Calculated properties

Formula, Case, Theory, Remark, EA [eV]
HfZrSe4, "sheet, -3% uniaxial strain along a shortest lattice vector", DFT-PBE, -, 5.21
Mo3Se5Te, ultrathin sheet, vdW-DF-cx, doubtful, 3.89